DFT results

formula	method	remark	electron barrier height [eV]	hole barrier height [eV]
Fm-3m Cu(110) on R3m CsGeI3(11-20), fit 2	r2SCAN+rVV10 with HSE06 band edges	this method failed a lab check: a barrier's change between two metals on one substrate	1.33	-0.261